Calculated properties

Within DFT-r2SCAN, NaMo₃O₈ (Amm2) is found to have a spectral width of the transparent region above the lowest plasmon frequency of 0.92 eV, a spectral bandwidth of optical hyperbolicity of 0.02 eV, a CIELAB chroma of 88, a color coordinate L* of 76, an a* of 17 and a CIE 1976 colour parameter b* of 87.
Within r²SCAN+rVV10, Cs4In2BiSb3 (Cmcm) is found to have a theoretical band gap of 0.81 eV.
Na₂MgF₄ (Pbam) was studied in DFT-r2SCAN, where its mean atomic volume equals 11.7 A^3/atom.
Within DFT-r2SCAN, pyrite-type NiSe2 (Pa-3) is found to have a theoretical band gap of 0.40 eV.
Within DFT-r2SCAN, Ag₃PO₄(211) surface (P-43n) is found to have a surface formation energy of 0.56 J/m^2.
Sc₁₅Os₅C₁₉ (Cm) was studied in r²SCAN+rVV10, where its ωp,max equals 3.44 eV and its plasma frequency ratio (largest/intermediate) equals 3.1.
SbTe₃(0001) surface (R-3m) was studied in r²SCAN+rVV10, where its surface formation energy equals 0.18 J/m^2.
BeGeN2 (Pna21) was studied in DFT-r2SCAN, where its formation energy per atom equals -0.76 eV per atom.
Within r²SCAN+rVV10, TlAgBi2Se4 (R-3m) is found to have a theoretical band gap of 0.60 eV.
Bi₂O(SeO₄)₂ (P-1) was studied in DFT-r2SCAN, where its mean atomic volume equals 14.8 A^3/atom.
Li₁₉Cu₂Zn₃Si₈ (R3m) was studied in DFT-r2SCAN, where its formation energy per atom equals -0.28 eV per atom.
Within HSE06+D3, InAl₄Bi₂Sb₃ (C2) is found to have a mean atomic volume of 30.0 A^3/atom.